amorphous SiO2 with 1.4 free OH per nm², etch step (*O)3SiF + HF(g) → (*O)2SiF2 + *OH (HF breaking the Si-O back bond, with a neighbouring group of the surface as the proton's relay), at the Si that starts bonded to F at 1.58, O at 1.63, O at 1.63 and O at 1.65 Å, whose 1.63 Å bond breaks, 1.45 nm² cell
functional: transition-state theory on rev-vdW-DF2//r2SCAN+rVV10
remark: r2SCAN+rVV10 missed its lab check on barriers; one patch of a glass that a learned potential made; one site of one small amorphous model; other bonds change too; the surface is metastable, as it has a lower form
log10 of the rate constant of crossing the barrier in s⁻¹ (from the adsorbed state, 25 °C): -14.8
log10 of the rate constant of crossing the barrier in s⁻¹ (from the adsorbed state, 250 °C): -2.7
log10 of the rate constant of crossing the barrier in s⁻¹ (from the adsorbed state, 600 °C): 3.7

H-saturated Si(100)-2×1 (two H per dimer, one on each Si), reaction Si-H* + Si3H8 → Si-SiH2(SiH3)* + SiH4 (ligand exchange on a hydrogen-ended surface), lateral cell size 1.18 nm²
functional: transition-state theory on r2SCAN+rVV10
remark: not checked against measurements
log10 of the rate constant of crossing the barrier in s⁻¹ (from the adsorbed state, 300 °C): -7.4
log10 of the rate constant of crossing the barrier in s⁻¹ (from the adsorbed state, 400 °C): -4.6